Rb₂NaInP₂ (No. 72) by r²SCAN+rVV10 => size of the Na NMR quadrupolar coupling CQ 2.46 MHz, highest-frequency Na NQR line 1.24 MHz, Vzz(In) -0.72 ×10²¹ V/m², asymmetry parameter of the electric field gradient at In 0.01, size of the In NMR quadrupolar coupling CQ 13.5 MHz, highest-frequency In NQR line 2.24 MHz
VNi₂Pd (No. 139) by DFT-r2SCAN => size of the Ni NMR quadrupolar coupling CQ 0.761 MHz, highest-frequency Ni NQR line 0.431 MHz, Vzz(Pd) -9.42 ×10²¹ V/m², asymmetry parameter of the electric field gradient at Pd 0.04, size of the Pd NMR quadrupolar coupling CQ 150 MHz, highest-frequency Pd NQR line 45.1 MHz
ZrTi₄Co (No. 12) by DFT-r2SCAN => size of the Co NMR quadrupolar coupling CQ 15.6 MHz, highest-frequency Co NQR line 3.34 MHz
Sc₃In₃TiS₈ (No. 166) by DFT-r2SCAN => size of the In NMR quadrupolar coupling CQ 71.2 MHz, highest-frequency In NQR line 11.8 MHz, Vzz(Ti) -0.80 ×10²¹ V/m², asymmetry parameter of the electric field gradient at Ti 0.00, size of the Ti NMR quadrupolar coupling CQ 4.77 MHz, highest-frequency Ti NQR line 1.02 MHz
Zr₂TiAgO (No. 123) by DFT-r2SCAN => size of the O NMR quadrupolar coupling CQ 1.11 MHz, highest-frequency O NQR line 0.334 MHz
Mg₈Cu₂In (No. 12) by DFT-r2SCAN => size of the In NMR quadrupolar coupling CQ 56.1 MHz, highest-frequency In NQR line 8.77 MHz
HfTi₂Rh (No. 71) by DFT-r2SCAN => size of the Ti NMR quadrupolar coupling CQ 14.5 MHz, highest-frequency Ti NQR line 2.89 MHz, Vzz(Rh) 6.69 ×10²¹ V/m², asymmetry parameter of the electric field gradient at Rh 0.71
Ta₂VGa₂ (No. 127) by DFT-r2SCAN => size of the V NMR quadrupolar coupling CQ 1.73 MHz, highest-frequency V NQR line 0.371 MHz, Vzz(Ga) -1.92 ×10²¹ V/m², asymmetry parameter of the electric field gradient at Ga 0.67, size of the Ga NMR quadrupolar coupling CQ 7.93 MHz, highest-frequency Ga NQR line 4.25 MHz
C₃H₈NO₆PZn (No. 14) by r²SCAN+rVV10 => size of the Zn NMR quadrupolar coupling CQ 10.3 MHz, highest-frequency Zn NQR line 3.06 MHz, Vzz(P) 2.79 ×10²¹ V/m², asymmetry parameter of the electric field gradient at P 0.56
CeRu₄B₄ (No. 142) by DFT-r2SCAN => size of the B NMR quadrupolar coupling CQ 0.403 MHz, highest-frequency B NQR line 0.214 MHz
Sc₂HfCu (No. 123) by DFT-r2SCAN => size of the Hf NMR quadrupolar coupling CQ 55.4 MHz, highest-frequency Hf NQR line 11.9 MHz, Vzz(Cu) -1.58 ×10²¹ V/m², asymmetry parameter of the electric field gradient at Cu 0.00, size of the Cu NMR quadrupolar coupling CQ 8.38 MHz, highest-frequency Cu NQR line 4.19 MHz
CaCuAu₄ (No. 12) by DFT-r2SCAN => size of the Cu NMR quadrupolar coupling CQ 8.87 MHz, highest-frequency Cu NQR line 4.44 MHz